DFT results

According to PBE, Ge2STe [Pm] (+0.8% biaxial strain in the (001) plane) has a strain energy per atom of 0.628 meV/atom and an average in-plane normal stress (+ tensile, − compressive) of 0.642 GPa.